Computed values

We ran r²SCAN on palladium(II) selenide (PdSe) (P63/mmc) and found that its density of states within about 0.2 eV of the Fermi energy is 0.495 states/eV per atom, its Fermi-surface average of vF is 4.472 10⁵ m/s, its arithmetic mean of the Voigt and Reuss shear moduli is 9.36 GPa, its aggregate Young's modulus Y (VRH) is 27.39 GPa, its single-crystal elastic constant C11 is 133.8 GPa and its single-crystal elastic constant C12 is 128.2 GPa.

When W3MoO12 (I4mm) (+2.4% uniaxial strain along [100]) is calculated with vdW-DF3-opt2, the calculated Eg is 0.4 eV.

We ran HSE06+D3 on C14H14N4O6 (P-1) (under uniaxial strain of +2.4% in the [010] direction, other dimensions fixed) and found that its calculated Eg is 3.4 eV.

When Al5Cu2Ni2Rh (P4mm) (biaxial ε∥ = +0.5%, (001) plane) is calculated with HSE, the density of states within about 0.2 eV of the Fermi energy is 0.250 states/eV per atom.

When Sr10N4SeS3 (P1) (-3% biaxial (010) strain at constant perpendicular cell length) is calculated with MS0, the mh* (harmonic average over directions) is 2.092 m0.

We ran SCAN0 on Pb3MgTeS2Se (P1) and found that its calculated Eg is 1.9 eV.

We ran r2SCAN+D3(BJ) on TeAsCl (C2/m) and found that its enthalpy of formation is -0.4 eV per atom.

We ran LDA on CdHg2Zn2S5 (R3m) (on the lattice of CdHg2Zn2Se5) (remark: doubtful: the gap is so narrow that the bands may be crossed or inverted) and found that its calculated Eg (direct) is 0.038 eV.